Within r²SCAN+rVV10, the (0001) surface of CrRh2 (P63/mmc) (12.7 Å film) is found to have a surface energy of 1.9 J/m2. Within hybrid DFT (HSE06), monoclinic Cd₂OS (010) (Cm) (3.9 Å slab) is found to have a surface energy of 0.4 J/m2. The (110) surface of Ti3Co2Cu (P4/mmm) (6.3 Å film) was studied in DFT (r2SCAN) (remark: doubtful: it includes the strain energy of another functional's geometry), where its surface energy equals 2.0 J/m2. Within PET-OMat-S (machine-learned potential), the (010) surface of Cd2ZnS2Te (Cm) (8.3 Å film) is found to have a surface energy of 0.2 J/m2. trigonal K₂MgCoH₆ (112̄0) (P3̄m1) (8.6 Å slab) was studied in PET-OMat-S (machine-learned potential), where its surface energy equals 0.2 J/m2. Within MACE-MPA-0 (machine-learned potential), stannite copper iron tin sulfide (100) (10.8 Å slab) (remark: not the ground state) is found to have a surface energy of 0.6 J/m2. Within HSEsol, alpha-tungsten monoboride (100) (4.7 Å slab) (remark: doubtful: it includes the strain energy of another functional's geometry) is found to have a surface energy of 4.2 J/m2. Within hybrid DFT (HSE06), rhombohedral ZnInPS (112̄0) (R3m) (8.0 Å slab) is found to have a surface energy of 0.5 J/m2.